Simulation summary

At the DD-RSH-CAM level, a C interstitial in ordered AlSb0.125As0.875 (#216) (an ordered alloy) shows a distance between C and its nearest neighbor As in the +1 charge state of 1.83 angstrom, a distance between C and its nearest neighbor As in the 0 charge state of 1.85 angstrom, a distance between C and its nearest neighbor As in the -1 charge state of 1.93 angstrom and a distance between C and its nearest neighbor Al in the -2 charge state of 1.92 angstrom.